Calculated properties

* TaW (Imma): PBEsol with spin–orbit coupling plasma energy 6.7 eV, root mean square Fermi speed 0.65 ×10⁶ m/s, coupling weighted logarithmic mean phonon energy 17 meV, coupling weighted root mean square phonon energy 18 meV, lambda times mean square phonon energy 110 meV², phonon energy below which half of lambda lies 18 meV
* triclinic Ag1 Cu3 In4 Te8 (P1), electrons: HSE06 with spin–orbit coupling highest power factor over relaxation time (300 K) 3.5 ×10¹⁰ W/(m K² s), highest power factor over relaxation time (600 K) 12 ×10¹⁰ W/(m K² s), highest power factor over relaxation time (900 K) 23 ×10¹⁰ W/(m K² s)
* orthorhombic N3 P1 Sr2 (Cmce), at a temperature of 300 K: DFT (r2SCAN) median free path (heat carriers) 65 nm, median speed (heat carriers) 3.3 km/s, median lifetime (heat carriers) 15 ps
* tetragonal Ba1 Pt2 S3 (P41212): r2SCAN with spin–orbit coupling (remark: The undoped crystal's own electrons and holes change the coefficient by 10 μV/K or more up to 10¹⁸ per cm³ at 900 K, and the second set's often at heavier doping and lower temperature too. Those values hang on the gap, and on giving electrons and holes the same relaxation time. r2SCAN usually makes a gap too narrow. HSE06 gives these bands a gap of 2.06 eV) undoped Seebeck coefficient (600 K) -259 μV/K, undoped Seebeck coefficient (900 K) -222 μV/K